Calculated properties

Calculations on Ga8S8Te3Se (space group Pmm2) with CAM-B3LYP yield a calculated bandgap energy of 5.81 eV. With LDA, we obtain for a neutral vacancy on the Te sublattice (V(Te)) (site 4 of 6) in Cd2ZnTe3 (space group Pm) (24-atom cell, μ_i = μ_i(pure element)) (remark: doubtful: it includes the strain energy of another functional's geometry) a defect formation energy of 3.19 eV. With mBEEF, we obtain for La7Ir2Te2 (space group Imm2) a density of electronic states g(E) within roughly 0.4 eV on either side of the Fermi level of 0.976 states/eV per atom. Calculations on a nanosheet of CrPd2O6 (space group C2/m) (3 ML) with HSE06 yield a calculated bandgap energy of 0.00 eV. With MS-PBEl, we obtain for a neutral vacancy on the O sublattice (V(O)) (site 6 of 7) in lithium titanium pyrophosphate (space group P21) (supercell of 44 atoms) a cell spin magnetic moment of 4 Bohr magnetons and a maximum local spin moment of 0.917 Bohr magnetons. Calculations on AlGa4NP4 (space group Cm) with r²SCAN yield a formation energy from the elements of -0.52 eV per atom. With PET-OMat-S (machine-learned potential), we obtain for VTl2F4 (space group I4/mmm) (remark: doubtful: a reported test of magnetic order or of stability may not show what is said of it) a mean atomic volume of 18.2 Å3/atom. With rSCAN, we obtain for HfFe4Pt (space group F-43m) a density of electronic states g(E) within roughly 0.4 eV on either side of the Fermi level of 0.704 states/eV per atom, a spin polarization ratio near the Fermi energy of -52.28 % and a maximum local spin moment of 2.555 Bohr magnetons. Calculations on a (100)-oriented film of YPd2Si2 (~8 Å thick, outermost Pd replaced by Ni) with r²SCAN (remark: doubtful) yield a density of electronic states g(E) within roughly 0.2 eV on either side of the Fermi level of 0.522 states/eV per atom. Calculations on a (10-10)-oriented surface of Eu2PBr (space group R-3m) (4.9 Å thick film) with PBEsol yield an E_vac − E_F of 2.22 eV. With PBEsol, we obtain for a (100)-oriented surface of MnFe5Ni6 (space group C2/m) (18.2 Å thick film) a density of electronic states g(E) within roughly 0.2 eV on either side of the Fermi level of 0.949 states/eV per atom, a spin polarization ratio near the Fermi energy of -18.91 % and a maximum local spin moment of 2.844 Bohr magnetons. With BEEF-vdW, we obtain for SrH2S2 (space group P-3m1) a mean atomic volume of 24.2 Å3/atom.